* triclinic indium gallium aluminum antimonide (InGa₄Al₂Sb₇) (#1), neutral antisite aluminum on the antimony sublattice (site 5 of 7), 28-atom cell, from the pure elements: MACE-MPA-0 (machine-learned potential) defect formation enthalpy ΔH_f 1.19 eV
* W3MoS5Se3 (P3m1), neutral S vacancy (site 3 of 5), 36-atom cell, from the pure elements: PBE+D3(BJ) (remark: doubtful) defect formation enthalpy ΔH_f 3.41 eV
* Ga2PSb (P-4m2), neutral P-on-Ga antisite, 32-atom cell, from the pure elements: optB88-vdW (remark: doubtful: it includes the strain energy of another functional's geometry) defect formation enthalpy ΔH_f 1.75 eV
* LaNiSi (I41md), neutral Ni interstitial, 30-atom cell, from the pure elements: DFT-PBEsol (remark: doubtful: it includes the strain energy of another functional's geometry) defect formation enthalpy ΔH_f 0.28 eV
* triclinic ordered K₁.₅Na₁.₅BS₃ (#2), neutral sodium vacancy (8-fold site), 28-atom cell, from the pure elements: PET-OMat-S (machine-learned potential) defect formation enthalpy ΔH_f 2.24 eV
* Cs2CuF6 (Fm-3m), neutral Cs vacancy, 36-atom cell, from the pure elements: DFT-PBEsol defect formation enthalpy ΔH_f 6.47 eV
* rhombohedral magnesium lead selenide (MgPb₃Se₄) (#166), neutral magnesium vacancy, 32-atom cell, from the pure elements: SevenNet-l3i5 (machine-learned potential) defect formation enthalpy ΔH_f 2.72 eV
* monoclinic SiGe₂N₄ (#11), neutral nitrogen vacancy (site 2 of 4), 28-atom cell, from the pure elements: DFT-PBEsol (remark: doubtful) defect formation enthalpy ΔH_f 4.20 eV
* B2 CoAl (Pm-3m), neutral Co vacancy, 32-atom cell, Co-rich: DFT-PBEsol defect formation enthalpy ΔH_f 1.35 eV
* Hf3Ge3N8 (Imm2), neutral Ge vacancy (5-fold site), 28-atom cell, from the pure elements: DFT-PBE (remark: doubtful: it includes the strain energy of another functional's geometry) defect formation enthalpy ΔH_f 3.22 eV
* Ga2AlInAs2BiSb (Pm), neutral Sb vacancy, 32-atom cell, from the pure elements: SevenNet-l3i5 (machine-learned potential) defect formation enthalpy ΔH_f 1.49 eV
* trigonal Te, neutral interstitial fluorine atom, 27-atom cell, from the pure elements: PET-MAD-S 1.6 (machine-learned potential) defect formation enthalpy ΔH_f -1.72 eV